Simulation summary

formula & symmetry & method & formation energy [eV/atom] \\
\hline
BaBr$_9$Cs$_3$Pb$_2$ & No. 164 & r²SCAN+rVV10 & -1.71 \\
NaLi2MnH6 & R3 & r²SCAN & -0.23 \\
Ag$_3$Ga$_3$Y & No. 11 & r²SCAN & -0.25 \\
Li8Ta2O9 & P-1 & r²SCAN & -2.62 \\